First-principles data

hydroxylated α-cristobalite SiO2(101) (single silanols, 4.9 OH/nm²), band of the bend of OH bonded to Si (the higher in wavenumber of 2 such; one mode per cell) at the reacting site before the step Ta-O-H* + HfCl4 → Ta-O-HfCl3* + HCl (earlier: TaCl5 binds at O-H and loses Cl as HCl, then H2O replaces the grafted group's Cl with OH, releasing HCl (four times)), cell area 1.6 nm²
functional: r2SCAN+rVV10
remark: such values missed their lab check in r2SCAN+rVV10
vibrational frequency in the harmonic approximation: 1123 cm⁻¹
harmonic freq. (deuterated, H → D): 825 cm⁻¹

amorphous indium gallium zinc oxide with an atomic ratio of In:Ga:Zn = 2:3:1, O atom (bonded to 2 In, 1 Ga and 1 Zn; to 2 In and 1 Ga without the defect; 1.69 Å from the defect) at an O vacancy holding one H (charge -1; as H on metal; the missing O was bonded to 2 In, 1 Ga and 1 Zn; nearest metals In at 2.1 Å, Zn at 2.1 Å, Ga at 2.3 Å, In at 2.9 Å and Ga at 3.4 Å)
functional: HSE06 on r2SCAN geometries
remark: such values missed their lab check; a learned potential made the glass; it may ionize in a larger cell; metals trap two of the electrons, and in HSE06 such forms are almost never as stable as charge +1
¹⁷O C_Q: 3.73 MHz